First-principles data

Within detailed balance with unit sticking on rev-vdW-DF2, TiBr4 adsorbed on Si-terminated C49-TiSi2(021) (axes a < c < b) (remark: this method missed its lab check on binding energies; some starts fell apart, so it may be short-lived) is found to have a log10 of the desorption rate constant in s⁻¹ (200 °C) of 11.5, a log10 of the desorption rate constant in s⁻¹ (300 °C) of 12.3 and a log10 of the desorption rate constant in s⁻¹ (400 °C) of 12.8.

1,3-cyclohexadiene adsorbed on Mo(110) (chd: 1,3-cyclohexadiene) was studied in detailed balance with unit sticking on optB88-vdW//rev-vdW-DF2 (remark: the same calculation in rev-vdW-DF2 missed its lab check on binding energies), where its log10 of the desorption rate constant in s⁻¹ (200 °C) equals -8.4, its log10 of the desorption rate constant in s⁻¹ (300 °C) equals -3.8 and its log10 of the desorption rate constant in s⁻¹ (400 °C) equals -0.6.

SiCl3I(ads) on hex. MoSi2(10-11) (Si-term.) was studied in detailed balance with unit sticking on optB88-vdW//rev-vdW-DF2 (remark: the same calculation in rev-vdW-DF2 missed its lab check on binding energies), where its log10 of the desorption rate constant in s⁻¹ (200 °C) equals 10.4, its log10 of the desorption rate constant in s⁻¹ (300 °C) equals 11.4 and its log10 of the desorption rate constant in s⁻¹ (400 °C) equals 12.1.

Within detailed balance with unit sticking on r2SCAN+rVV10//rev-vdW-DF2, AlH3(N(CH3)3)(ads) on Ir(111) (remark: the same calculation in rev-vdW-DF2 missed its lab check on binding energies) is found to have a log10 of the desorption rate constant in s⁻¹ (200 °C) of -38.0, a log10 of the desorption rate constant in s⁻¹ (300 °C) of -28.4 and a log10 of the desorption rate constant in s⁻¹ (400 °C) of -21.7.

MeCpH adsorbed on Rh(111) (MeCpH: 1-methylcyclopentadiene) was studied in detailed balance with unit sticking on rev-vdW-DF2 (remark: this method missed its lab check on binding energies), where its log10 of the desorption rate constant in s⁻¹ (200 °C) equals -6.4, its log10 of the desorption rate constant in s⁻¹ (300 °C) equals -2.1 and its log10 of the desorption rate constant in s⁻¹ (400 °C) equals 1.0.

HCHO(ads) on CoSi2(110) with Co/Si termination was studied in detailed balance with unit sticking on optB88-vdW//rev-vdW-DF2 (remark: the same calculation in rev-vdW-DF2 missed its lab check on binding energies), where its log10 of the desorption rate constant in s⁻¹ (200 °C) equals -3.4, its log10 of the desorption rate constant in s⁻¹ (300 °C) equals 0.1 and its log10 of the desorption rate constant in s⁻¹ (400 °C) equals 2.6.

Within detailed balance with unit sticking on optB88-vdW//rev-vdW-DF2, AlCl(ads) on IrAl(110) with Al/Ir termination (remark: the same calculation in rev-vdW-DF2 missed its lab check on binding energies) is found to have a log10 of the desorption rate constant in s⁻¹ (200 °C) of -17.8, a log10 of the desorption rate constant in s⁻¹ (300 °C) of -11.9 and a log10 of the desorption rate constant in s⁻¹ (400 °C) of -7.8.

CH2NH(ads) on CoAl(110) with Al/Co termination was studied in detailed balance with unit sticking on r2SCAN+rVV10//rev-vdW-DF2 (remark: the same calculation in rev-vdW-DF2 missed its lab check on binding energies; the slab's lower magnetic state isn't used), where its log10 of the desorption rate constant in s⁻¹ (200 °C) equals -7.0, its log10 of the desorption rate constant in s⁻¹ (300 °C) equals -2.6 and its log10 of the desorption rate constant in s⁻¹ (400 °C) equals 0.4.

Ru(CH3COCHCOCH3)3 adsorbed on the (0001) face of ruthenium (acac: acetylacetonate) was studied in detailed balance with unit sticking on r2SCAN+rVV10//rev-vdW-DF2 (remark: the same calculation in rev-vdW-DF2 missed its lab check on binding energies; an adsorbed state has a lower form, perhaps behind a barrier), where its log10 of the desorption rate constant in s⁻¹ (200 °C) equals -18.1, its log10 of the desorption rate constant in s⁻¹ (300 °C) equals -10.9 and its log10 of the desorption rate constant in s⁻¹ (400 °C) equals -5.9.

surface-bound CH4 on aluminum-terminated θ-CuAl2(001) was studied in detailed balance with unit sticking on optB88-vdW//rev-vdW-DF2 (remark: the same calculation in rev-vdW-DF2 missed its lab check on binding energies), where its log10 of the desorption rate constant in s⁻¹ (200 °C) equals 11.0, its log10 of the desorption rate constant in s⁻¹ (300 °C) equals 11.1 and its log10 of the desorption rate constant in s⁻¹ (400 °C) equals 11.1.

Within detailed balance with unit sticking on optB88-vdW//rev-vdW-DF2, Si2H6 adsorbed on Si-terminated PtSi(011) (axes b < a < c) (remark: the same calculation in rev-vdW-DF2 missed its lab check on binding energies) is found to have a log10 of the desorption rate constant in s⁻¹ (200 °C) of 10.7, a log10 of the desorption rate constant in s⁻¹ (300 °C) of 11.3 and a log10 of the desorption rate constant in s⁻¹ (400 °C) of 11.7.

CO/Al3Ti(110) (Al-terminated) was studied in detailed balance with unit sticking on optB88-vdW//rev-vdW-DF2 (remark: the same calculation in rev-vdW-DF2 missed its lab check on binding energies), where its log10 of the desorption rate constant in s⁻¹ (200 °C) equals 3.2, its log10 of the desorption rate constant in s⁻¹ (300 °C) equals 5.4 and its log10 of the desorption rate constant in s⁻¹ (400 °C) equals 6.8.

CH3NHCH2CH2N(CH3)CH3(ads) on NiSi(111) with Ni/Si termination was studied in detailed balance with unit sticking on r2SCAN+rVV10//rev-vdW-DF2 (remark: the same calculation in rev-vdW-DF2 missed its lab check on binding energies), where its log10 of the desorption rate constant in s⁻¹ (200 °C) equals -1.6, its log10 of the desorption rate constant in s⁻¹ (300 °C) equals 2.1 and its log10 of the desorption rate constant in s⁻¹ (400 °C) equals 4.7.